V$_3$N [P6$_3$22]; WC (remark: doubtful: it includes the strain energy of another functional's geometry); E$_{form}$ -0.90 eV atom⁻¹
InSc$_2$YN$_4$ [Pmmm]; optB88-vdW (remark: without LO-TO splitting); top zone-centre optical mode 594 cm⁻¹